First-principles data

hybrid DFT (HSE06) predicts that nitrogen incorporated in place of oxygen in a low-density amorphous InGaZnO4 network (mass density 4.75 g/cm³) (O site with bonds of 1.88 Å to Ga, 2.01 Å to Zn, and 2.26 and 2.45 Å to In before substitution) (remark: a learned potential made the glass; not checked against measurements, and a related check on crystals missed; the RPA puts such levels lower in energy; one site in one model) has a transition level below conduction band (+1/-1) of 0.78 eV.